Relaxed structures from a DFT study of the aqueous oxidation of the Al-Sb bond of AlCl2(H2O)-SbH2 (a cluster model of AlSb) by H2O2; 3 further explicit waters, multistep oxidation

They can include metastable forms and fragments. Learned potentials proposed many of the starting structures.

The reactants' complex (1 Al, 2 Cl, 12 H, 6 O and 1 Sb atoms, singlet), relaxed in B3LYP-D4 in a continuum of water:
22
pbc="F F F"
O 0.237 1.311 0.774
Al 0.539 1.761 -0.978
Cl -1.485 1.99 -1.807
Cl 1.445 3.742 -0.935
Sb 1.919 -0.193 -2.127
O -2.396 -1.406 0.101
O -2.542 -1.069 -1.29
O 0.018 -2.494 0.195
O -2.118 0.832 1.644
O 1.708 -0.723 1.556
H -0.718 1.174 1.132
H 0.808 0.568 1.142
H 3.226 0.013 -1.023
H 2.661 0.863 -3.267
H -1.479 -1.822 0.138
H -2.21 -0.146 -1.339
H 0.384 -2.516 -0.704
H 0.63 -1.908 0.695
H -2.764 1.51 1.39
H -2.339 0.036 1.099
H 2.57 -0.671 1.108
H 1.906 -0.853 2.497

The products' complex (1 Al, 2 Cl, 12 H, 6 O and 1 Sb atoms, singlet), relaxed in B3LYP-D4 in a continuum of water:
22
pbc="F F F"
O -1.694 0.283 0.722
Al -0.901 -1.152 1.349
Cl -2.18 -2.897 1.227
Cl -0.248 -0.872 3.394
Sb 2.185 -2.681 0.483
O 0.533 -1.391 0.313
O 1.785 2.001 -1.368
O -2.087 0.31 -1.982
O -0.022 2.461 0.624
O 0.568 -0.359 -2.006
H -2.507 0.568 1.165
H -0.623 1.676 0.68
H 2.777 -1.816 1.845
H 1.288 -3.724 1.51
H 1.055 0.491 -1.854
H -0.374 -0.089 -2.145
H -2.274 1.221 -2.255
H 0.527 -0.968 -0.637
H 1.19 2.198 -0.6
H 0.365 2.543 1.509
H -2.023 0.343 -0.995
H 2.661 1.854 -0.979

An intermediate (1 Al, 2 Cl, 12 H, 6 O and 1 Sb atoms, singlet), relaxed in B3LYP-D4 in a continuum of water:
22
pbc="F F F"
O 1.869 -0.311 0.151
Al 1.316 0.033 1.906
Cl 2.292 1.816 2.75
Cl 2.893 -1.536 2.574
Sb -0.592 -1.191 3.363
O 0.079 2.317 0.226
O -0.147 1.162 1.078
O 0.847 0.827 -1.916
O -2.162 0.09 -0.082
O -1.335 -0.606 -2.629
H 1.516 0.085 -0.713
H 2.615 -0.905 -0.023
H -2.017 -0.496 2.694
H -0.685 -2.527 2.28
H 0.375 1.905 -0.628
H -0.957 0.69 0.648
H 0.088 0.315 -2.297
H 1.412 1.102 -2.654
H -2.41 -0.704 0.418
H -1.914 -0.224 -0.983
H -1.901 -0.294 -3.353
H -1.182 -1.548 -2.812

An intermediate (1 Al, 2 Cl, 12 H, 6 O and 1 Sb atoms, singlet), relaxed in B3LYP-D4 in a continuum of water:
22
pbc="F F F"
O 0.589 -2.789 0.57
Al 1.874 1.076 0.253
Cl 3.865 0.448 0.89
Cl 1.596 0.446 -1.839
Sb 1.346 3.617 0.806
O 0.726 0.191 2.49
O 0.678 -0.045 1.059
O -2.043 -2.523 -0.034
O -1.622 1.27 -1.896
O -1.792 -0.012 0.342
H 0.737 -1.829 0.727
H 1.181 -3.019 -0.162
H 2.395 4.179 -0.439
H 0.001 3.632 -0.269
H 1.165 -0.617 2.816
H -2.233 -2.761 -0.955
H -1.087 -2.753 0.112
H -0.821 0.022 0.665
H -0.677 1.137 -2.102
H -2.101 0.859 -2.633
H -1.801 0.484 -0.551
H -1.974 -1.012 0.151

A reactant or product on its own (1 Al, 2 Cl, 4 H, 2 O and 1 Sb atoms, singlet), relaxed in B3LYP-D4 in a continuum of water:
10
pbc="F F F"
O -0.102 -1.86 -0.03
Al -1.02 -0.463 -0.471
Cl -1.867 -0.743 -2.438
Cl -2.56 0.059 0.962
O 0.1 0.964 -0.588
Sb 1.763 1.481 0.65
H -0.184 1.731 -1.114
H 0.301 -1.887 0.849
H 1.014 0.692 1.979
H 2.554 0.026 0.201

A reactant or product on its own (1 Al, 2 Cl, 4 H, 2 O and 1 Sb atoms, singlet), relaxed in B3LYP-D4 in a continuum of water:
10
pbc="F F F"
O 0.974 0.012 -1.987
Al 0.564 -0.164 -0.168
Cl 0.604 -2.278 0.277
Cl 2.213 0.828 0.809
O -0.958 0.59 -0.048
Sb -2.217 0.913 1.497
H 0.266 -0.046 -2.655
H 1.788 -0.347 -2.384
H -0.97 1.231 2.653
H -2.265 -0.74 2.005
